Q: What does PBEsol give for MnCo2Sn (Fm-3m)?
A: The net magnetic moment is 1.25 μB per atom.
Experiment gives it a saturation moment per atom of 1.27 μB.

Q: What does LAK give for tetragonal Ta2TiWCo8 (P-4m2) (at 2 GPa)?
A: The net magnetic moment is 1.23 μB per atom.

Task: estimate the r²SCAN result for orthorhombic Tl2Mn3Se4 (Fmmm) (remark: not the ground state).
Answer: net magnetic moment 1.06 μB per atom

Q: What does vdW-DF2 give for Cr2Pd3Pt5 (Pm) (spins ferromagnetic)?
A: The net magnetic moment is 0.60 μB per atom.

Q: What does PBEsol give for orthorhombic MnCo4Al2Cd (Pmmm)?
A: The net magnetic moment is 0.51 μB per atom.

Task: estimate the TASK result for LaFeO3 (Imma).
Answer: net magnetic moment 0.00 μB per atom
In the lab, LaFeO3 (orthorhombic perovskite, Pnma) shows a saturation moment per atom of 0.0088 μB (single crystal, in a saturating field, weak ferromagnetic moment of canted antiferromagnet).

Q: What does PBEsol give for tetragonal Ti4CoCu8Al3 (P4/mmm) (+1.6% biaxial strain in the (001) plane)?
A: The net magnetic moment is 0.23 μB per atom.

Q: What does N12 give for Gd2Sn2O7 (Fd-3m) (+5.4% shear strain between [110] and [001])?
A: The net magnetic moment is 1.27 μB per atom.

Q: What does PBEsol give for Fe3GaCd2 (P4/mmm) (remark: doubtful: the cells may differ in a second way, such as a distortion that only some of them made, so their differences needn't come from the stated change)?
A: The net magnetic moment is 1.12 μB per atom.

Task: estimate the r²SCAN result for rhombohedral FeAu (R-3m).
Answer: net magnetic moment 1.52 μB per atom

Q: What does r2SCAN-L give for orthorhombic Mn2B2Ga (Cmmm)?
A: The net magnetic moment is 0.17 μB per atom.

Task: estimate the r²SCAN result for hexagonal Sc3TiC2 (P6_3/mmc) (at 6 GPa).
Answer: net magnetic moment 0.53 μB per atom

Q: What does PBE give for hexagonal V3FeCP2 (P-62m)?
A: The net magnetic moment is 0.00 μB per atom.

Task: estimate the r2SCAN+rVV10 result for trigonal Co4Pd3Ni3 (P3m1).
Answer: net magnetic moment 1.11 μB per atom

Q: What does TM give for monoclinic CrGaSe3 (P2_1/m) (spins alternating (010) planes)?
A: The net magnetic moment is 0.00 μB per atom.

Q: What does HSE06 give for trigonal BaMoV2O8 (P-3m1)?
A: The net magnetic moment is 0.17 μB per atom.